First-principles data

SevenNet-0 (machine-learned potential) predicts that Sn on the Cd site (site 2 of 2) in MgCd2Zn3O6 (Cm) (substitution level 1/6) has an energy of substitution of 0.02 eV.
PBE gives the (10-10) surface of Pb2SnSeTe2 (P-3m1) (11.8 Å thin film) an ionization energy of 4.42 eV.
PBEsol predicts that Cu on the Mg site in MgCdSSe (P3m1) (substitution level 1/9) has a length of lattice vector a of 4.147 Å, a unit-cell parameter c of 6.745 Å, an average of the 4 shortest interatomic distances from the doping site of 2.376 Å and a change in cell volume per atom of -1.243 %.
PBEsol gives the neutral H interstitial in wurtzite zinc telluride (36 atoms per supercell) a maximum host-atom displacement of 0.881 Å.
HSE06@PBE predicts that a two-dimensional crystal of Sn3Se4S2 (P-1) (number of layers: 1) has a calculated electronic band gap of 1.80 eV.
r2SCAN predicts that the (11-20) surface of SnGe (R-3m) (4.4 Å slab, dangling bonds saturated with H) has an ionization energy of 5.15 eV.
PET-OMAD-S (machine-learned potential) predicts that the (010) surface of SnGeN2 (Ima2) (3.8 Å thin film) has a surface energy σ of 1.14 J/m².
PBEsol predicts that the (11-20) surface of AuNiPdSn (P3m1) (6.0 Å thin film) (remark: doubtful) has a density of states within about 0.2 eV of the Fermi energy of 0.751 states/eV per atom.